Calculated properties

| crystal | symmetry | case | method | calculated band gap [eV] | experiment |
|---|---|---|---|---|---|
| AlN | F-43m | -0.75% uniaxial strain along [111] | WC | 3.18 | unstrained AlN (zinc blende, F-43m): band gap = 5.34 eV (indirect) |